We ran revPBE on the (100) surface of Pd₂GeSi (Pmn2₁, orthorhombic) (3.5 Å slab) (remark: doubtful: it includes the strain energy of another functional's geometry) and found that its E_surf is 1.02 J/m^2.
When beta-Ge3N4 (P63/m) is calculated with HSE06@PBE, the theoretical minimum vertical band gap is 3.421 eV.
We ran DFT (PBEsol) on Al6PSb4As (Pm) and found that its directionally averaged hole effective mass (harmonic mean) is 0.201 m_0 and its energy relative to the composition-weighted average of Al₆PAs₅ and Al₆PSb₅ in their Pm forms is 15.33 meV/atom.
When Ti₂Ta₂NbVC₆ (Amm2, orthorhombic) is calculated with DFT (PBEsol), the electronic DOS in a window of about ±0.4 eV centered on the Fermi energy is 0.381 states/eV per atom and the energy relative to the composition-weighted average of TiTaNbC₃ and TiTaVC₃ in their I4mm forms is 6.261 meV/atom.
When As substituting for S (next to 3 Mo) in TaMoS4 (P-6m2) (1 in 16) is calculated with DFT (PBE) (remark: doubtful), the electronic DOS in a window of about ±0.4 eV centered on the Fermi energy is 0.461 states/eV per atom.
We ran rVV10 on Te(Br) (next to 1 Cr and 2 Cu) in CuCrBr₄ (P2/m, monoclinic) (substituted fraction x = 1/16) and found that its a-axis length is 6.017 Å, its length of lattice vector b is 3.722 Å, its cell parameter along the c axis is 6.777 Å, its average nearest-neighbor distance at the 3-coordinate dopant site is 2.617 Å and its relative change in volume per atom is 1.734 %.
We ran DFT (PBE) on the (110) surface of TaVRu₂ (P4/mmm, tetragonal) (4.1 Å slab) and found that its E_vac − EF is 4.45 eV.
When Sr₂TiSnO₆ (P4/mmm, tetragonal) is calculated with DFT (PBE), the average volume per atom is 13.1 Å3/atom.
When molybdic oxide (P4/nmm, tetragonal) is calculated with DFT (PBE), the maximum zone-centre vibrational frequency of the computational cell is 959.4 cm-1.
We ran SCAN on the (001) surface of carobbiite (potassium fluoride) (10.6 Å slab) and found that its valence band maximum below the vacuum level is 6.39 eV. Experiment gives KF (Fm-3m) an ionisation energy of 10.44 eV (photoelectric threshold).
When Vac(Se)⁰ (next to 3 Fe and 3 Mn) in Mn₂FeSSe₂ (P3m1, trigonal) (24-atom simulation cell, with respect to the elemental phases) is calculated with SevenNet-l3i5 (machine-learned potential), the formation enthalpy is 1.10 eV.
When the (11-20) surface of PtAg3Cu4 (R3m) (5.4 Å film) is calculated with DFT-LDA, the theoretical band gap is 0.00 eV.